Calculated properties

DFT (PBE) run on orthorhombic barium titanium oxide, Cl incorporated on the O sublattice (next to 2 Ti), dopant: Cl, 5.56% finished: calculated widest gap near the Fermi level = 1.948 eV, calculated gap between filled and empty levels = 0.000 eV [experiment: undoped BaTiO3 (tetragonal, P4mm): band gap = 3.3 eV]
r²SCAN+rVV10 run on ThHfSi2O8(100) in I-4m2, tetragonal, thickness t = 3.4 Å finished: ionization potential = 7.25 eV